First-principles data

| crystal | functional | density [g/cm³] | energy above competing phases [meV/atom] | cohesive energy [eV/atom] | states at Fermi level [per eV per atom] | experiment |
|---|---|---|---|---|---|---|
| cubic SrMoO3 | DFT (r2SCAN) | 6.07 | -9 | 5.81 | 0.28 | density = 6.127 g/cm³ (cubic perovskite, theoretical density) |